Computed values

We ran HSE06 without dispersion (on r2SCAN+D4's structures) on I-phase copper(I) tetrathiomolybdate (scheme: MBD-FI, parts: layers) and found that its exfoliation energy per unit area from dispersion-uncorrected HSE06 is -1.3 meV/Å².
When Ni3(PO4)2·8H2O (space group C2/m) (scheme: MBD-FI, parts: layers) is calculated with HSE06 without dispersion (on r2SCAN+U+rVV10's structures), the exfoliation energy per unit area from dispersion-uncorrected HSE06 is 27.7 meV/Å².